Pt2Ca3Sr2 [C2/m] was studied in PET-OMat-S (machine-learned potential), where its bulk modulus equals 27 GPa.